A neutral B-site vacancy in tetraberyllium boride (Be₄B) (P4/nmm) (periodic cell with 40 atoms) was studied in DFT-r2SCAN, where its mean outward shift of the defect site's first shell of neighbours equals 0.050 Å and its largest shift of a host atom equals 0.143 Å.

Within MACE-MPA-0 (machine-learned potential), Ca₃PdGa₃Ge₂ (P6̄2m) is found to have a formation energy of -0.64 eV per atom.

Within optB88-vdW, Zn substituting for Al (site 1 of 3) in PtCuAl6 (Pmmm) (1 in 24) is found to have a density of states within about 0.4 eV of the Fermi level of 0.371 states/eV per atom.

Within r²SCAN+SOC, SrCaAg₃ (Cmcm) is found to have a density of states within about 0.2 eV of the Fermi level of 0.455 states/eV per atom.

Ni₃Ge₂ (R3̄m) was studied in DFT-r2SCAN, where its formation energy equals -0.26 eV per atom.

Within r²SCAN+rVV10+SOC, the HfRuPtSi₂ (100) surface (I4̄m2) (film thickness 7.9 Å) (remark: doubtful: it includes the strain energy of another functional's geometry) is found to have a surface energy of 2.51 J/m².

the Ta₆Mo₅Co (001) surface (Immm) (film thickness 13.5 Å) was studied in WC, where its work function equals 4.46 eV.

Within HLE17, a film with its surfaces parallel to the (001) planes of CoNi (~8 Å thick ({10-11} of the parent hexagonal lattice)) is found to have a work function of 4.96 eV.

Within r²SCAN+SOC, a neutral N interstitial in Mo₄Pt₃Ag (Cmm2) (periodic cell with 32 atoms) is found to have a density of states within about 0.4 eV of the Fermi level of 0.596 states/eV per atom.

Within DFT-HSE06, a film with its surfaces parallel to the (100) planes of Ni₅Ge (thickness ≈ 11 Å, Co substituted for the outermost Ni) (remark: doubtful) is found to have a work function of 3.96 eV.

Ta6W5Mo (Immm) was studied in DFT-PBEsol, where its lowest optical phonon at the zone centre (negative if imaginary) equals 117.7 cm⁻¹.

Within DFT-r2SCAN, a neutral H interstitial in potassium hexafluoroiridate(IV) (K₂IrF₆) (P3̄m1) (periodic cell with 27 atoms) is found to have a net spin moment of the cell of 2 μB and a largest spin moment on one atom of 0.516 μB.

the TaNiP (100) surface (Pnma) (film thickness 6.0 Å) was studied in DFT-PBEsol, where its density of states within about 0.2 eV of the Fermi level equals 0.753 states/eV per atom.

Within DFT-HSE06, the InAu₇Ge₂ (100) surface (I4/mmm) (film thickness 4.3 Å) is found to have a density of states within about 0.2 eV of the Fermi level of 0.208 states/eV per atom.

A neutral Se-site vacancy (site 1 of 4) in Cd₅HgSe₄Te₂ (Cm) (36-atom host supercell, chemical potentials taken from the elemental phases) was studied in DFT-HSE06, where its formation energy equals 2.94 eV.

the CuAl₂Se₄ (101) surface (I4̄2m) (film thickness 9.5 Å) was studied in DFT (LDA), where its work function equals 5.82 eV.

TaPt₃Ni (C2/c) was studied in SevenNet-0 (machine-learned potential) (remark: without LO-TO splitting), where its highest zone-center phonon frequency equals 189 cm⁻¹.

Within DFT-PBEsol, a neutral Bi vacancy in Ba2Cu3BiO6 (P4/mmm) (48-atom cell, from the pure elements) (remark: doubtful) is found to have a formation energy of 3.86 eV.

Within HISS, the (11-20) surface of PtPd2Te6 (R-3) (10.5 Å film) (remark: doubtful: it includes the strain energy of another functional's geometry) is found to have a surface energy of 0.31 J/m².

Within r²SCAN+SOC, Fe₂PdB₂ (P4/mbm) is found to have a density of states within about 0.4 eV of the Fermi level of 0.572 states/eV per atom, a largest spin moment on one atom of 2.567 μB and a largest orbital moment on one atom, in size of 0.042 μB.

the Ti₂Si (101̄0) surface (P6₃/mmc) (film thickness 3.8 Å) was studied in HSEsol (remark: doubtful: it includes the strain energy of another functional's geometry), where its surface energy equals 2.65 J/m².

Within DFT-r2SCAN, MnFe₇ (Cmmm) (remark: doubtful) is found to have a volume of 12.2 Å³ per atom.

Within DFT-r2SCAN, a Zr-for-Nb substitution in NbMo₂CrC₂ (P3m1) (1 out of 4) is found to have a lattice constant a of 3.039 Å, a lattice constant c of 9.266 Å, a mean distance from the doped site to its 3 nearest neighbours of 2.232 Å and a change in volume per atom of 1.170 %.

Sr₃Au₂In₇ (C2/m) was studied in DFT-PBEsol, where its density of states within about 0.4 eV of the Fermi level equals 0.433 states/eV per atom.

Within r²SCAN+rVV10, TaMo2C2 (C2/m) is found to have a calculated band gap of 0.00 eV.

Within r²SCAN+D3(BJ), AsSCl (P3m1) is found to have a hole mass (harmonic mean over directions) of 0.960 m_e, a shear modulus (Hill average) of 16.40 GPa, a Young's modulus (Hill average) of 41.96 GPa, an elastic constant C11 of 91.24 GPa, an elastic constant C12 of 36.90 GPa and an elastic constant C13 of 10.98 GPa.

the Mg₂Ga₂Al₃ (100) surface (C2/m) (film thickness 14.2 Å) was studied in DFT (LDA), where its work function equals 4.15 eV.

A P-for-S substitution (site 1 of 3) in WSn₃S₅Se₃ (Cm) (1 out of 10) was studied in DFT-r2SCAN, where its substitution energy equals 1.51 eV.

Co₂Cu₂In₂BiSb (Pm) was studied in PET-OMat-S (machine-learned potential), where its formation energy equals 0.13 eV per atom.

Within DFT-r2SCAN, neutral interstitial Co in Sc₃RuCoGa₄ (P3) (periodic cell with 27 atoms) is found to have a density of states within about 0.4 eV of the Fermi level of 0.511 states/eV per atom.

Within sX-LDA, the MgPb₂SSe₂ (112̄0) surface (P3m1) (film thickness 4.1 Å) is found to have a calculated smallest direct gap of 2.737 eV.

A neutral P vacancy (site 1 of 2) in Y8P3S4 (C2/m) (30-atom cell) was studied in DFT (LDA), where its density of states within about 0.4 eV of the Fermi level equals 0.427 states/eV per atom.